Calculated properties

## Al2Sc (Fd-3m), free-standing 1.69 nm thick (110) film, 13 atomic layers, both faces Al-terminated, 300 K, current along [1-10]
PBEsol on rescaled r2SCAN geometries results
remark: not checked against measurements
ballistic conductance per width (Fermi level shifted by -0.2 eV): 11.6 G₀/nm
ballistic conductance per width (Fermi level shifted by -0.1 eV): 10.7 G₀/nm
ballistic conductance per width (Fermi level shifted by +0.1 eV): 9.00 G₀/nm
ballistic conductance per width (Fermi level shifted by +0.2 eV): 8.32 G₀/nm

## SiBCN (amorphous, 8 at% H, model formula Si₂₈B₂₄N₅₄C₈H₁₀), reaction Si-C + CH3OH → Si-OCH3 + H-C of one molecule with one Si-C bond, representative scissile bond of 1.9 Å, attacked Si center bearing 2 N and 2 C, departing C bearing 2 B and 2 Si, angled 95°, 115° and 130° from that bond
r2SCAN on r2SCAN+rVV10 geometries results
remark: barely checked against measurements; the glass is a bond-switching model; other bonds change too; this glass's gap and easiest reactions may be those of defects; probably about 0.2 eV too low, to judge by coupled cluster on molecules; includes the molecule's move from another atom, where it may react more easily; the attacked bond doesn't fully break
activation barrier (from the molecule's lowest state beside the bond): 2.62 eV

## bare (0001)-oriented cobalt surface, C atom (bonded to H, 2 C and Ru, and to Co of the surface) of intact adsorbed RuCp2, adsorbed at an areal density of 1.19/nm²
r2SCAN on r2SCAN+rVV10 geometries results
remark: partly dissociated, with a bond stretched by over 18%; at best metastable, as a reacted form is lower
Bader charge of C (ground state): -0.23 e
Bader charge of C (with the core hole, counting its charge): -1.09 e
adsorbate's gain of Bader electrons with the core hole (which overstates the charge transfer): 0.90

## bare (111)-oriented iridium surface, surface Ir atom (bonded to H and 9 Ir; 0.1 Å above the adsorbate-free surface's top heavy atom) beside the adsorbed product of the step Et* → CH2=CH2* + H* (earlier: Et is adsorbed alone), adsorbed at an areal density of 0.98/nm²
r2SCAN+rVV10 results
remark: the product may have lower forms
bond length Ir-H: 1.59 Å
shortest bond length Ir-Ir: 2.71 Å
longest bond length Ir-Ir: 2.74 Å

## a single Co adatom on Ta(110) with Ga in a quarter of its top layer
GGA-PBEsol results
remark: not checked against measurements; the added element's arrangement is assumed
hopping diffusion barrier in the easiest direction: 1.013 eV
barrier for exchange with a surface atom: 0.559 eV

## amorphous InGaZnO4 (cooled at 3 K/ps), Zn atom (with a share of the trapped electrons; neighbours O at 2.06 and 2.08 Å; nearest metal Zn at 2.53 Å; 1.34 Å from the defect) at an O vacancy with one H 3.4 Å away (charge -1; as H on metal; the missing O was bonded to 2 Ga and 2 Zn; the metals nearest to the vacant site are Zn at 1.3 Å, Zn at 1.6 Å, Ga at 2.3 Å, In at 2.8 Å and Ga at 3.2 Å)
LAK on r2SCAN geometries results
remark: such values missed their lab check; a learned potential made the glass; it may ionize in a larger cell; metals trap two of the electrons, and in HSE06 such forms are almost never as stable as charge +1; the sign means little, as η is near 1
quadrupole coupling C_Q of ⁶⁷Zn: 23.5 MHz
field-gradient asymmetry η: 0.96

## hydrogen interstitial near the heterointerface of an amorphous ZrO₂ film on amorphous Al₂O₃, on the a-ZrO₂ side, 1.9 Å from interface 2, bonds: 1 O at charge +1, 2 Zr at charge -1, Fermi level at the valence band maximum of a-ZrO₂, chemical potential from H₂ molecules
HISS results
remark: one site in one model; the H stays a proton, with its electrons on the stack's own atoms; not checked against measurements
formation energy (charge 0): 0.71 eV

## Cu thermal ALD on Cu(111) with Cu(acac)2 as precursor, O₂ as first co-reactant and H₂ as second co-reactant, doses: 10 Pa for 2 s then 100 Pa for 10 s then 100 Pa for 10 s, with 5 s purges, acac: acetylacetonate
a mean-field microkinetic model on r2SCAN+rVV10//rev-vdW-DF2 (worse than guessing on published processes) results
remark: this model missed its lab check; the precursor already loosens a ligand as it lands; the model has no sink for the precursor's carbon, so any that stays limits growth; saturation is unsure, as dense layers rebuild the surface; self-limited growth
net Cu growth per cycle (200 °C): 1.9 atoms/nm²
net Cu growth per cycle (300 °C): 3.9 atoms/nm²

## 4H-SiC (P63mc), B on Si's site next to Mg on Si's site, on the quasi-cubic site of Si and the quasi-cubic site of Si, net spin 2 μB at charge -1 and 1 μB at charge -2
HSE results
remark: the spin is unsure; such values missed their lab check
relaxation energy (charge -1, from the geometry of charge -2): 0.31 eV
Huang Rhys factor (charge -1, from the geometry of charge -2): 4.5
effective phonon energy (charge -1, along the -1/-2 configuration coordinate): 59 meV
relaxation energy (charge -2, from the geometry of charge -1): 0.37 eV
Huang Rhys factor (charge -2, from the geometry of charge -1): 4.9
effective phonon energy (charge -2, along the -1/-2 configuration coordinate): 66 meV

## a-Nb₂O₅, reaction Nb-O + H2S → Nb-SH + H-O of one molecule with one Nb-O bond, one scissile bond of 3.39 Å selected for a low-lying transition state, with 5 O around the target Nb and 2 Nb around the leaving O, whose other bonds are at 113° and 134° to it
r2SCAN+rVV10 results
remark: a learned potential made the glass; other bonds change too; counted from a lower form of the glass
zero-point correction to the energy of the molecule beside the bond before it reacts (relative to the free gas and the empty glass): 0.10 eV

## polar Pca2_1 Hf₀.₅Zr₀.₅O₂(001) slab between the (110) faces of two tungsten electrodes shorted together, 8 cation planes thick, ordered alloy, bcc W strained to fit the film, abrupt single-domain model, polarization counted from cubic fluorite, with 1/2 O removed for each outermost cation at its top interface, polarized away from the top interface
TASK on r2SCAN+rVV10 geometries results
remark: not checked against measurements
out-of-plane electric field in the film (negative if it opposes the polarization): 3.2 MV/cm

## ordered Mg₀.₅Zn₀.₅O (Pmc2₁), chlorine interstitial, ordered alloy, at the chemical-potential limit that minimizes the defect formation energy, μ_Cl = -1.2 eV referenced to the element
r2SCAN with HSE06 band edges results
remark: a lower state may be missing; the guest may have taken a host atom's site; not checked against measurements
formation energy with Fermi level at valence band top (charge +1): 1.92 eV
formation energy with Fermi level at valence band top (charge 0): 4.21 eV
formation energy with Fermi level at valence band top (charge -1): 6.55 eV